Calculated properties

Crystal, Symmetry, Case, Functional, Result
B2 cobalt monoaluminide, Pm-3m, +3% biaxial strain in the (111) plane, HSE03, "density of states within about 0.2 eV of the Fermi level 0.244 states/eV per atom; mean Fermi velocity 3.264 10⁵ m/s; energy relative to the unstrained cell 27.86 meV/atom; mean in-plane stress, positive in tension 12.63 GPa"
intermetallic Ti5ZnAl4, P4/mmm, -, PET-MAD-S 1.6 (machine-learned potential), bulk modulus 112 GPa